Simulation summary

PBEsol gives the Σ67 (776)[1-10] symmetric tilt grain boundary in bcc W (remark: the same calculation in r2SCAN missed its lab check) a grain boundary energy of 2.596 J/m².
RPBE predicts that the Σ97 (978)[11-2] symmetric tilt grain boundary in bcc Mo (remark: the same calculation in r2SCAN missed its lab check) has a grain boundary energy of 1.899 J/m².
r²SCAN predicts that the Σ57 (227)[1-10] symmetric tilt grain boundary in fcc Ir (remark: this method missed its lab check; may include another fault beside the boundary) has a grain boundary energy of 1.423 J/m² and an excess volume per area of 0.20 Å.